cubic boron nitride, biaxially strained by -1% in the (001) plane
functional: PBEsol
hole eff. mass (directional harmonic avg.): 0.517 m₀
Hill shear modulus: 400.5 GPa
isotropic Young's modulus in the Voigt–Reuss–Hill (VRH) scheme: 905.3 GPa
strain energy Es: 3.373 meV atom⁻¹
average of the two in-plane principal stresses (tension taken as positive): -9.247 GPa
experiment: unstrained BN (cubic (c-BN), F-43m): shear modulus = 405 GPa; unstrained BN (cubic, F-43m): Young's modulus = 850 GPa (ceramic, 298 K)